First-principles data

[DFT-PBEsol] Ag1 Al8 Cu1 W2 (P312), V_Al (q = 0) (next to 1 Ag, 8 Al, 1 Cu and 2 W), 36-site supercell: near-Fermi-level density of states (DOS, window half-width ≈ 0.4 eV) = 0.522 states/eV per atom
[WC] Au4 Ru1 Sc5 (P4/mmm), Lu_Sc (site 1 of 3), x_Lu = 20%: near-Fermi-level density of states (DOS, window half-width ≈ 0.4 eV) = 0.669 states/eV per atom